Calculated properties

Compound & Space group & Method & Result \\
\hline
orthorhombic PtSnS & Pca2$_{1}$ & r2SCAN & Pt-projected ⟨ω$_{ph}$⟩ 128 cm⁻¹; Sn-projected ⟨ω$_{ph}$⟩ 156 cm⁻¹; S-projected ⟨ω$_{ph}$⟩ 281 cm⁻¹ \\
ScHfTaO6 & P42nm & r2SCAN & Sc-projected ⟨ω$_{ph}$⟩ 277 cm⁻¹; Hf-projected ⟨ω$_{ph}$⟩ 152 cm⁻¹; Ta-projected ⟨ω$_{ph}$⟩ 172 cm⁻¹; O-projected ⟨ω$_{ph}$⟩ 447 cm⁻¹ \\